We ran PET-OMAD-S (machine-learned potential) on ordered Mg2Sn0.5Si0.5O4 (P3m1, No. 156) (+2% uniaxial strain along [1-100]) and found that its average volume per atom is 11.4 Å^3/atom.
When Ba4Pt2AuZn (P-6m2, No. 187) is calculated with WC, the density of states N(E) averaged over approximately EF ± 0.2 eV is 0.646 states/eV per atom.
When W2InC (P63/mmc) is calculated with PET-OMat-S (machine-learned potential), the lowest zone-center optical phonon frequency (negative if imaginary) is 42.09 cm-1.
When TaTi5Fe4Cu2 (I4/mmm, No. 139) is calculated with EAM (force field), the Hill shear modulus is 49.58 GPa, the E_VRH is 132.9 GPa, the elastic stiffness constant C11 is 236.2 GPa, the elastic stiffness constant C12 is 54.40 GPa, the elastic stiffness constant C13 is 125.4 GPa and the elastic stiffness constant C33 is 165.5 GPa.